Calculated properties

Ge-doped tetragonal Hf0.5Zr0.5O2 (P42/nmc) with 6.25% of the cation sites substituted, clamped to the polar phase's (001) plane at -3% biaxial strain, in its own lowest orientation, one quasi-random Hf15Zr15Ge2O64 cell | r2SCAN+rVV10 (remark: the tetragonal cell is distorted, and is tetragonal only on average) | effective coordination number of O: 3.0 | mean bond length of O: 2.082 Å
polar orthorhombic (Pca21) Hf0.5Zr0.5O2 with Al on 6.25% of the cation sites and compensating vacancies on 1.56% of the O sites, clamped to the polar phase's (111) plane at 0% biaxial strain, in its own lowest orientation, one quasi-random Hf15Zr15Al2O63 cell | r2SCAN+rVV10 | effective coordination number of O: 3.3 | mean bond length of O: 2.113 Å
polar Pca2₁ phase of ZrO2 with 6.25 cat.% Al and 6.25 cat.% Ta, (001) film at -2% biaxial strain, one quasi-random Zr28Al2Ta2O64 cell | r2SCAN+rVV10 | effective coordination number of O: 3.3 | mean bond length of O: 2.103 Å
Pca21-phase HfO2 doped with 12.5% Gd and 6.25% Ti (cation-site basis) and containing 3.12% compensating O vacancies (O-site basis), stress-free, one quasi-random Hf26Gd4Ti2O62 cell | r2SCAN+rVV10 (remark: the polar phase is strongly distorted) | effective coordination number of O: 3.3 | mean bond length of O: 2.126 Å
monoclinic P21/c HfO2 co-doped with La (6.25%) and Ta (6.25%) on the cation sublattice, clamped to the polar phase's (001) plane at 0% biaxial strain, in its own lowest orientation, one quasi-random Hf28La2Ta2O64 cell | r2SCAN+rVV10 | effective coordination number of O: 3.3 | mean bond length of O: 2.127 Å
non-polar orthorhombic (Pbcn) Hf0.5Zr0.5O2 with W on 6.25% of the cation sites and compensating vacancies on 3.12% of the cation sites, stress-free, one quasi-random Zr15Hf14W2O64 cell | r2SCAN+rVV10 | effective coordination number of O: 2.8 | mean bond length of O: 2.071 Å
antipolar Pbca phase of HfO2 with Y and Nb substituted on 3.12% and 3.12% of the cation sites, respectively, stress-free, one quasi-random Hf30YNbO64 cell | r2SCAN+rVV10 | effective coordination number of O: 3.4 | mean bond length of O: 2.131 Å
monoclinic (P21/c) Hf0.5Zr0.5O2 with La on 6.25% of the cation sites, compensating vacancies on 1.56% of the O sites and uncompensated vacancies on 3.12% of the O sites, stress-free, one quasi-random Hf15Zr15La2O61 cell | r2SCAN+rVV10 | effective coordination number of O: 3.3 | mean bond length of O: 2.137 Å
Hf0.5Zr0.5O2:Gd (6.25 cat%) in the monoclinic P21/c phase with compensating V_O on 1.56% of sites, clamped to the polar phase's (001) plane at +2% biaxial strain, in its own lowest orientation, one quasi-random Hf15Zr15Gd2O63 cell | r2SCAN+rVV10 | effective coordination number of O: 3.4 | mean bond length of O: 2.137 Å
Hf0.5Zr0.5O2 in the orthorhombic Pbcn structure with 6.25% Ce substitution on the cation sublattice, clamped to the polar phase's (001) plane at -2% biaxial strain, in its own lowest orientation, one quasi-random Hf15Zr15Ce2O64 cell | r2SCAN+rVV10 | effective coordination number of O: 2.9 | mean bond length of O: 2.089 Å
Ti-doped rocksalt Zn0.67Mg0.33O with Ti on 2.08% of cation sites and charge-compensating cation vacancies on 2.08%, stress-free, one quasi-random Zn30Mg16TiO48 cell | r2SCAN+rVV10 | effective coordination number of O: 5.8 | mean bond length of O: 2.110 Å
t-phase Hf0.5Zr0.5O2 (P42/nmc) with 6.25% Sc (cation-site basis) and 1.56% compensating O vacancies (O-site basis), clamped to the polar phase's (111) plane at 0% biaxial strain, in its own lowest orientation, one quasi-random Hf15Zr15Sc2O63 cell | r2SCAN+rVV10 | effective coordination number of O: 3.4 | mean bond length of O: 2.146 Å
Zn0.67Mg0.33O (wurtzite), Y content 12.5% of cation sites, compensating cation vacancies 6.25% of cation sites, stress-free, one quasi-random Zn23Mg16Y6O48 cell | r2SCAN+rVV10 | effective coordination number of O: 3.8 | mean bond length of O: 2.001 Å
polar Pca2₁ phase of ZrO2 with 6.25 cat.% Ga and 6.25 cat.% Ta, stress-free, one quasi-random Zr28Ga2Ta2O64 cell | r2SCAN+rVV10 | effective coordination number of O: 3.3 | mean bond length of O: 2.123 Å
Hf0.25Zr0.75O2:Sc (6.25 cat%) in the monoclinic P21/c phase with compensating V_O on 1.56% of sites, stress-free, one quasi-random Zr23Hf7Sc2O63 cell | r2SCAN+rVV10 | effective coordination number of O: 3.4 | mean bond length of O: 2.136 Å
antipolar orthorhombic (Pbca) Hf0.5Zr0.5O2 with Al on 6.25% of the cation sites and compensating vacancies on 1.56% of the O sites, stress-free, one quasi-random Hf15Zr15Al2O63 cell | r2SCAN+rVV10 | effective coordination number of O: 3.3 | mean bond length of O: 2.117 Å
ZnO, layered hexagonal, buckling suppressed by constraint, cation-site dopants Li (4.17%) and In (4.17%), stress-free, one quasi-random Zn44Li2In2O48 cell | r2SCAN+rVV10 | effective coordination number of O: 4.4 | mean bond length of O: 2.028 Å
antipolar ZrO2 (orthorhombic, Pbca, No. 61) with cation-site occupancies of 6.25% Y and 3.12% Ce and a compensating O-site vacancy fraction of 1.56%, stress-free, one quasi-random Zr29Y2CeO63 cell | r2SCAN+rVV10 | effective coordination number of O: 3.4 | mean bond length of O: 2.153 Å
wz-Zn0.67Mg0.33O with a cation-site Sr concentration of 8.33%, stress-free, one quasi-random Zn28Mg16Sr4O48 cell | r2SCAN+rVV10 | effective coordination number of O: 3.8 | mean bond length of O: 1.984 Å
antipolar HfO2 (orthorhombic, Pbca, No. 61) with cation-site occupancies of 6.25% Y and 3.12% Si and a compensating O-site vacancy fraction of 1.56%, stress-free, one quasi-random Hf29Y2SiO63 cell | r2SCAN+rVV10 | effective coordination number of O: 3.3 | mean bond length of O: 2.103 Å
scandium-doped Hf0.5Zr0.5O2, antipolar orthorhombic phase (Pbca), 18.8% of cation sites doped, 4.69% of oxygen sites vacant as compensation, stress-free, one quasi-random Hf13Zr13Sc6O61 cell | r2SCAN+rVV10 | effective coordination number of O: 3.5 | mean bond length of O: 2.136 Å
antipolar orthorhombic (Pbca) Hf0.5Zr0.5O2 with La on 6.25% of the cation sites and compensating vacancies on 1.56% of the O sites, clamped to the polar phase's (001) plane at -3% biaxial strain, in its own lowest orientation, one quasi-random Hf15Zr15La2O63 cell | r2SCAN+rVV10 | effective coordination number of O: 3.3 | mean bond length of O: 2.137 Å
Hf0.5Zr0.5O2:Ca (3.12 cat%) in the monoclinic P21/c phase with compensating V_O on 1.56% of sites, clamped to the polar phase's (111) plane at -1% biaxial strain, in its own lowest orientation, one quasi-random Zr16Hf15CaO63 cell | r2SCAN+rVV10 (remark: the monoclinic phase is strongly distorted) | effective coordination number of O: 3.2 | mean bond length of O: 2.125 Å
t-phase Hf0.5Zr0.5O2 (P42/nmc) with 6.25% Y (cation-site basis) and 1.56% compensating O vacancies (O-site basis), clamped to the polar phase's (111) plane at +1% biaxial strain, in its own lowest orientation, one quasi-random Hf15Zr15Y2O63 cell | r2SCAN+rVV10 (remark: the tetragonal cell is distorted, and is tetragonal only on average) | effective coordination number of O: 3.4 | mean bond length of O: 2.150 Å